We ran DFT-r2SCAN on a slab model of the (11-20) surface of RhCo3Pt (approx. thickness 8 Å, Ir instead of the outermost Rh) and found that its net magnetization is 1.41 μ_B/atom. When the (100) surface of TiMnO4 [I-4m2] (7.4 Å film) is calculated with DFT-PBEsol, the net magnetization is 0.50 μ_B/atom. We ran DFT-PBEsol on the (11-20) surface of NiAgCu2 [R-3m] (5.2 Å film) and found that its net magnetization is 0.10 μ_B/atom. When a Co3Si(100) slab [Cmcm, orthorhombic] (d_slab = 9.3 Å) is calculated with DFT-PBEsol, the net magnetization is 0.76 μ_B/atom. We ran DFT (LDA) on a MnPt7Si2(100) slab [I4/mmm, tetragonal] (d_slab = 3.9 Å) (remark: not the ground state) and found that its net magnetization is 0.47 μ_B/atom. When MnPdS2 [R-3m] is calculated with HISS, the net magnetization is 0.88 μ_B/atom. We ran DFT-r2SCAN on a Ti2CoGa3(10-10) slab [P63/mmc, hexagonal] (d_slab = 8.7 Å) and found that its net magnetization is 0.50 μ_B/atom. We ran DFT-PBEsol on a GdP(001) slab [Fm-3m, cubic] (d_slab = 11.3 Å) and found that its net magnetization is 3.50 μ_B/atom.